Calculated properties

LDA predicts that CuIrMo2 (Pmm2) (at a pressure of 4 GPa) has a calculated band gap of 0.0 eV.